{"formula": "α-In2Se3-type monolayer AlInTe3 (Te-Al-Te-In-Te, bottom to top)", "case": "homogeneous switching at fixed cell, polar state with the fourfold cation beneath", "xc": "HSE06 on r²SCAN+rVV10 geometries", "remark": "not checked against measurements; not at this method's own saddle", "forward switching barrier from the polar form [meV per 5-atom cell]": 102.14}
{"formula": "α-In2Se3-type monolayer In2SSe2 (Se-In-S-In-Se, bottom to top)", "case": "coherent switching, fixed cell", "xc": "r2SCAN meta-GGA", "remark": "not checked against measurements", "ferroelectric switching barrier [meV per 5-atom cell]": 96.80}